Computed values

HfPtSe4 (P2/m), at 4 GPa; PBE+D3(BJ); longest Pt–neighbour distance in the first coordination sphere: 2.586 Å; change in cell volume: -7.988 %
PtPdSi2 (P2_1/m), -2% biaxial strain in the (001) plane; r2SCAN+rVV10; average DOS within approximately ±0.2 eV of the Fermi level: 0.230 states/eV per atom
W2MoSi6 (C222), -1.5% uniaxial strain along [001]; optB88-vdW (remark: without LO-TO splitting); highest-frequency Γ mode without LO–TO splitting: 418 cm-1
SnTi2O6 (C2); DFT-PBEsol; Debye temperature ΘD from the average sound velocity: 204.2 K
Cd2SSe (P3m1); DFT-PBEsol; hole effective mass (harmonic mean over directions): 0.216 m₀
t-HfO2; DFT-PBEsol; effective mass of electrons: 0.89 m₀
Pr2Pd2NiGe5 (Ibam); DFT-PBE; formation energy: -0.71 eV atom⁻¹
YAlO3 (R-3c), +2% biaxial strain in the (0001) plane; DFT (LDA); calculated direct gap Eg,dir: 4.839 eV
NaLiTa2O6 (R3), +3% uniaxial strain along [1-100]; DFT-PBEsol; a-axis length: 5.462 Å; c-axis lattice parameter: 13.64 Å; D_calc: 7.014 g/cm³; mean NN distance: 1.994 Å; shortest O–neighbor distance in the first coordination shell: 1.925 Å; longest O–neighbour distance in the first coordination sphere: 2.370 Å
Ge5Si (P3m1); DFT (LDA) (remark: doubtful: it includes the strain energy of another functional's geometry); formation energy: 0.01 eV atom⁻¹
KSrNbPO6 (F-43m); DFT-PBEsol; cell volume per atom: 10.7 Å3/atom
TiMo2SnS8 (C2/m); DFT-PBE; cell volume per atom: 20.9 Å3/atom